Calculated properties

We ran r²SCAN on V2Ni3Rh4 in C2/m and found that its mean Bader effective charge Q_B of V is 1.25 e, its mean Bader effective charge Q_B of Ni is -0.08 e and its mean Bader effective charge Q_B of Rh is -0.56 e.
When triclinic C14H12Cl6Si2 in P-1, triclinic is calculated with r2SCAN+rVV10, the K/G is 2.21, the longitudinal sound velocity is 3.13 km s⁻¹, the shear sound velocity is 1.66 km s⁻¹, the Debye-averaged speed of sound is 1.86 km s⁻¹, the Debye temperature (Θ_D) is 235 K and the κ_min is 0.65 W m⁻¹ K⁻¹.
When trigonal erbium oxysulphide in P-3m1, trigonal is calculated with r2SCAN shifted to the HSE06 gap, the RI (long-wavelength limit) is 2.15, the electronic contribution to the dielectric constant is 4.64, the refractive index at 589 nm is 2.21, the Δn (long-wavelength limit) is 0.002, the birefringence at a wavelength of 589 nm is 0.001 and the V_d is 31.
We ran r²SCAN on cubic CaLaCuZn in F-43m, cubic and found that its enthalpy of formation is -0.2 eV/atom.
When orthorhombic dimolybdenum nitride in Pmm2, orthorhombic is calculated with r²SCAN, the electronic DOS at the Fermi energy is 0.43 per eV per atom.
We ran r2SCAN shifted to the HSE06 gap on monoclinic KNaCdO2 in C2/c, monoclinic and found that its RI (long-wavelength limit) is 1.81, its electronic contribution to the dielectric constant is 3.28, its refractive index at 589 nm is 1.91, its Δn (long-wavelength limit) is 0.083, its birefringence at a wavelength of 589 nm is 0.073 and its E_onset (direct absorption, α = 1/μm) is 2.58 eV.
We ran HSE on tetragonal MnHf(AsO4)2 in I-4m2, tetragonal and found that its calculated bandgap is 4.1 eV.
We ran r²SCAN on NbCoNi4 in F-43m and found that its position of the reflectivity dip is 460 nm and its reflectivity at the bottom of the spectral dip is 56 %.
When orthorhombic PbCoBr4 in Cmcm, orthorhombic is calculated with r2SCAN+U+rVV10, the hole effective mass along the c axis is 0.89 m_e, the b-axis hole effective mass is 1.0 m_e and the effective hole mass parallel to a is 2.3 m_e.
When monoclinic Sr3Pt2In3 in C2/m, monoclinic is calculated with r²SCAN, the Im ε_inter at ħω = 3 eV is 5.9 and the Im ε_inter at ħω = 5 eV is 4.6.
When BaNi5Sb3 in Cmcm is calculated with r²SCAN, the n(Sb 5p) per atom summed over filled states is 3.9 and the barycentre of the filled part of the Sb 5p band referenced to the Fermi energy is -3.92 eV.
We ran r²SCAN on rhombohedral BaPdAg2In4 in R-3m, rhombohedral and found that its electronic DOS at the Fermi energy is 0.40 per eV per atom.
When triclinic Cs2H3AsSeO8 in P-1, triclinic is calculated with r²SCAN, the cell volume per atom is 17 Å³/atom.
When rhombohedral Sc3MgIr4 in R-3m, rhombohedral is calculated with r²SCAN, the elastic stiffness constant C11 is 287 GPa, the elastic stiffness constant C12 is 120 GPa, the elastic stiffness constant C13 is 114 GPa, the elastic stiffness constant C33 is 293 GPa, the elastic stiffness constant C44 is 76.9 GPa and the elastic stiffness constant C14 is -8.4 GPa.
When trigonal Ca3Ag2Zn2P4 in P-3m1, trigonal is calculated with r²SCAN, the elastic stiffness constant C11 is 148 GPa, the elastic stiffness constant C12 is 60.3 GPa, the elastic stiffness constant C13 is 32.6 GPa, the elastic stiffness constant C33 is 102 GPa, the elastic stiffness constant C44 is 35.8 GPa and the elastic stiffness constant C14 is -1.0 GPa.
When tetragonal HfTi2ZnN in P4/mmm, tetragonal is calculated with r²SCAN, the J_s is 0.14 T and the spin polarization at the Fermi level is 9 %.